When CH3CH2OH on MeCp-covered Ru(0001) (MeCp coverage 1.9 nm⁻²) (surface cell area 1.59 nm²) is calculated with RPBE//rev-vdW-DF2 (remark: the same calculation in rev-vdW-DF2 missed its lab check on clean surfaces; the clean surface's cell may differ in width), the ΔΔE_ads vs. clean surface (positive = weaker binding) is 0.23 eV.

When SiH2I2 adsorbed on Si-terminated MnP-structured RhSi(011) (b < a < c) precovered with 8.8 Cl nm⁻² (surface cell area 1.58 nm²) is calculated with RPBE//rev-vdW-DF2 (remark: the same calculation in rev-vdW-DF2 missed its lab check on clean surfaces; an adsorbed state may be short-lived; it may split as it lands; it binds differently on the clean surface), the ΔΔE_ads vs. clean surface (positive = weaker binding) is 1.19 eV.

We ran r2SCAN+rVV10//rev-vdW-DF2 on CH3CH(CH3)OH adsorbed on Mo(110) precovered with 2.3 (Cp) per nm² (1.75 nm² cell) (remark: the same calculation in rev-vdW-DF2 missed its lab check on clean surfaces; the clean surface's cell may differ in width) and found that its ΔΔE_ads vs. clean surface (positive = weaker binding) is 0.24 eV.

We ran rev-vdW-DF2 on Ni(EtCp)2 adsorbed on Al/Ni-terminated NiAl(110) precovered with 21.9 Ni per nm² (surface cell area 1.64 nm²) (remark: this method missed its lab check on clean surfaces; the program warned about an electronic state; it binds differently on the clean surface) and found that its ΔΔE_ads vs. clean surface (positive = weaker binding) is -1.37 eV.